1. BrIK2O8 [I-4m2]: PBEsol min. optical phonon freq. at Γ (imag. as negative) -87.89 cm-1, average high-frequency dielectric constant 2.580, static refractive index n(0) averaged over directions 1.606, refractive index difference ne − no -0.034
2. CB4Cl6O [R3m]: HSE06+D3 min. optical phonon freq. at Γ (imag. as negative) 27.16 cm-1
3. HfN4Ti2V [R3m]: PET-OMat-S (machine-learned potential) min. optical phonon freq. at Γ (imag. as negative) 107.8 cm-1
4. RuGe2 [P4/mmm]: PBEsol min. optical phonon freq. at Γ (imag. as negative) 115.4 cm-1
5. ScAuCd [P4/mmm]: PET-OMAD-S (machine-learned potential) min. optical phonon freq. at Γ (imag. as negative) 59.96 cm-1
6. Au2CuGe4 [R-3m]: HSE06 min. optical phonon freq. at Γ (imag. as negative) 22.59 cm-1
7. RbLi2LaCl6 [R-3]: SevenNet-l3i5 (machine-learned potential) min. optical phonon freq. at Γ (imag. as negative) 45.61 cm-1
8. Mg3HgN2O [P4/mmm]: CHGNet 0.3.0 (machine-learned potential) min. optical phonon freq. at Γ (imag. as negative) 89.57 cm-1
9. Ga2MgS2Se2 [P1]: PET-OMat-S (machine-learned potential) min. optical phonon freq. at Γ (imag. as negative) 85.92 cm-1
10. Ga2O6BrCl [R3m]: PBEsol min. optical phonon freq. at Γ (imag. as negative) 30.71 cm-1, average high-frequency dielectric constant 3.882, static refractive index n(0) averaged over directions 1.970, refractive index difference ne − no -0.229
11. CoEuP2Rh4 [Immm]: PET-OMat-S (machine-learned potential) min. optical phonon freq. at Γ (imag. as negative) 83.58 cm-1
12. TaVGe [Imma]: HSE06 min. optical phonon freq. at Γ (imag. as negative) 104.7 cm-1
13. Cs2HI [P4/mbm]: PBEsol min. optical phonon freq. at Γ (imag. as negative) -25.36 cm-1
14. BaPbSe6Ta2 [P4/mmm]: MACE-MPA-0 (machine-learned potential) min. optical phonon freq. at Γ (imag. as negative) -71.63 cm-1
15. SF6 [Im-3m], at 6 GPa: r²SCAN+D3(BJ) min. optical phonon freq. at Γ (imag. as negative) -96.42 cm-1
16. Co2Ni3Pt2 [R-3m]: EAM (force field) min. optical phonon freq. at Γ (imag. as negative) 38.15 cm-1